First-principles data

amorphous In-Ga oxide (In:Ga = 1:2), O atom (bonded to 2 In and 1 Ga; 2.70 Å from the defect) at interstitial H (charge -1; as a hydroxyl; nearest metals In at 2.4 Å, In at 2.7 Å, In at 2.7 Å, In at 2.8 Å and In at 3.0 Å)
functional: LAK on r²SCAN geometries
remark: such values missed their lab check; a learned potential made the glass; it may ionize in a larger cell; metals trap two of the electrons, and in HSE06 such forms are almost never as stable as charge +1; includes a lasting rearrangement of the glass
C_Q(¹⁷O): 4.62 MHz

Ba-doped tetragonal (P42/nmc) Hf0.5Zr0.5O2 with Ba on 3.12% of cation sites and compensating vacancies on 1.56% of O sites, clamped to the polar phase's (001) plane at +2% biaxial strain, in its own lowest orientation, one quasi-random Zr16Hf15BaO63 cell
functional: LDA
remark: the same calculation in r2SCAN+rVV10 missed its lab check; the tetragonal cell is distorted, and is tetragonal only on average
tr(ε^S)/3 (static, relative): 41.7
clamped static out-of-plane κ for a fourfold axis lying in the film plane: 48.2
smallest eigenvalue of the static ε_r tensor at zero strain change: 24.3
intermediate principal static dielectric constant (strain-clamped): 43.3
ε_max^S (static, largest principal value): 57.4